{"formula": "CNb2Se2", "sg": "P-3m1, no. 164", "case": "nitrogen at the carbon position, 25% N", "xc": "HSE06+D3(BJ)", "density of states within about 0.4 eV of the Fermi energy [states/eV per atom]": 0.182}
{"formula": "palladium tin selenide PdSnSe4", "sg": "P2/m, no. 10", "case": "ultrathin sheet, 2 layers", "xc": "LDA", "calculated lowest direct band-gap energy E_dir [eV]": 0.646}
{"formula": "yttrium copper phosphide YCu4P2", "sg": "P4_2/mnm, no. 136", "case": "(001) slab, 7.5 Å film", "xc": "HISS", "remark": "doubtful: it includes the strain energy of another functional's geometry", "surface energy γ [J m⁻²]": 1.25}
{"formula": "intermetallic MgPtPd4", "sg": "Cmmm, no. 65", "xc": "GGA-PBEsol", "density of states within about 0.4 eV of the Fermi energy [states/eV per atom]": 0.907}